First-principles data

Within binary-encounter-Bethe (BEB) theory on G0W0 levels//ωB97X-D3(BJ), gaseous WF2Cl2 (name: dichlorodifluorotungsten) (remark: not checked against measurements) is found to have an electron-impact TICS at 10 eV of 0.167 Å², an electron-impact TICS at 12 eV of 0.429 Å², an electron-impact TICS at 15 eV of 1.59 Å², an electron-impact TICS at 20 eV of 4.56 Å², an electron-impact TICS at 30 eV of 8.87 Å² and an electron-impact TICS at 50 eV of 12.5 Å².